Simulation summary

Formula & System & Theory & Remark & E_seg at the most stable site (reference: most stable site in bulk W, negative = bound) [eV] \\
\hline
O at the Σ5 (210)[001] symmetric tilt grain boundary in bcc W & 1.11 solute atoms per nm² & PBEsol & the same calculation in r2SCAN missed its lab check & -3.22 \\